[r2SCAN meta-GGA] Hf4ZrCu (P4/mmm, #123): phonon resistivity ρph perpendicular to c at T = 300 K = 56.59 μΩ cm, phonon-limited resistivity along the c axis at 300 K = 87.94 μΩ cm, electron-phonon coupling strength λ = 0.761, mean free path le of conduction electrons at 300 K = 2.396 nm
[r2SCAN meta-GGA] NiCo2Ge2 (P3m1, #156): phonon resistivity ρph perpendicular to c at T = 300 K = 15.29 μΩ cm, phonon-limited resistivity along the c axis at 300 K = 32.60 μΩ cm, electron-phonon coupling strength λ = 0.269, mean free path le of conduction electrons at 300 K = 6.472 nm